compound; symmetry; case; method; work function [eV]
MgY2Ag(110) slab; #123; 7.8 Å thick film; HISS; 3.54